{"formula": "alpha-B", "sg": "R-3m, No. 166", "case": "(10-11) face, 4.0 Å thick", "xc": "DFT-r2SCAN", "average nearest-neighbor distance ⟨dNN⟩ [angstrom]": 1.679, "film thickness measured between the outermost atomic centers [angstrom]": 2.685, "shortest interatomic contact [angstrom]": 1.588}
{"formula": "GaAl2BP4", "sg": "P3m1, No. 156", "case": "(11-20) face, 9.2 Å thick", "xc": "DFT-HSE06", "average nearest-neighbor distance ⟨dNN⟩ [angstrom]": 2.178, "film thickness measured between the outermost atomic centers [angstrom]": 8.131, "shortest interatomic contact [angstrom]": 1.885}
{"formula": "TaWN2", "sg": "P3m1, No. 156", "case": "(11-20) face, 4.5 Å thick", "xc": "DFT-r2SCAN", "average nearest-neighbor distance ⟨dNN⟩ [angstrom]": 1.984, "film thickness measured between the outermost atomic centers [angstrom]": 3.623, "shortest interatomic contact [angstrom]": 1.927}
{"formula": "La2Rh2In", "sg": "P4/mbm, No. 127", "case": "(100) face, 7.6 Å thick", "xc": "DFT-r2SCAN", "average nearest-neighbor distance ⟨dNN⟩ [angstrom]": 2.669, "film thickness measured between the outermost atomic centers [angstrom]": 6.686, "shortest interatomic contact [angstrom]": 2.595}
{"formula": "HfTe", "sg": "P-6m2, No. 187", "case": "(11-20) face, 5.5 Å thick", "xc": "DFT-r2SCAN", "average nearest-neighbor distance ⟨dNN⟩ [angstrom]": 2.878, "film thickness measured between the outermost atomic centers [angstrom]": 4.534, "shortest interatomic contact [angstrom]": 2.857}
{"formula": "Sb2CrS6", "sg": "C2/m, No. 12", "case": "ultrathin sheet, 1 layer thick", "xc": "r2SCAN+rVV10", "average nearest-neighbor distance ⟨dNN⟩ [angstrom]": 2.467, "vertical height h between the lowest and highest atoms [angstrom]": 3.019, "cell length a [angstrom]": 3.601, "cell parameter along the b axis [angstrom]": 18.59}
{"formula": "Ti6CoSe2", "sg": "P-62m", "case": "(10-10) surface, 11.9 Å film", "xc": "DFT-r2SCAN", "average nearest-neighbor distance ⟨dNN⟩ [angstrom]": 2.513, "film thickness measured between the outermost atomic centers [angstrom]": 10.37, "shortest interatomic contact [angstrom]": 2.307}
{"formula": "Hf4NiGe4", "sg": "C2/m, No. 12", "case": "(110) face, 10.4 Å thick", "xc": "DFT-r2SCAN", "average nearest-neighbor distance ⟨dNN⟩ [angstrom]": 2.551, "film thickness measured between the outermost atomic centers [angstrom]": 10.31, "shortest interatomic contact [angstrom]": 2.350}
{"formula": "CdZn2SeTe2", "sg": "I-4m2, No. 119", "case": "(100) face, 8.6 Å thick", "xc": "DFT-HSE06", "average nearest-neighbor distance ⟨dNN⟩ [angstrom]": 2.566, "film thickness measured between the outermost atomic centers [angstrom]": 7.014, "shortest interatomic contact [angstrom]": 2.415}
{"formula": "Ag3Al", "case": "(11-20) film, about 9 Å thick, with Mg for the outermost Ag", "xc": "DFT-PBEsol", "average nearest-neighbor distance ⟨dNN⟩ [angstrom]": 2.688, "vertical height h between the lowest and highest atoms [angstrom]": 7.307, "separation between a replacement atom and the closest atom in the rest of the thin film [angstrom]": 2.695}
{"formula": "CoPt3Ni3", "sg": "R3m", "case": "(11-20) surface, 6.6 Å film", "xc": "DFT-PBEsol", "average nearest-neighbor distance ⟨dNN⟩ [angstrom]": 2.419, "film thickness measured between the outermost atomic centers [angstrom]": 5.333, "shortest interatomic contact [angstrom]": 2.309}
{"formula": "Ba4AgIn", "sg": "P4/mmm, No. 123", "case": "(101) face, 15.9 Å thick", "xc": "DFT-r2SCAN", "average nearest-neighbor distance ⟨dNN⟩ [angstrom]": 3.327, "film thickness measured between the outermost atomic centers [angstrom]": 14.80, "shortest interatomic contact [angstrom]": 3.101}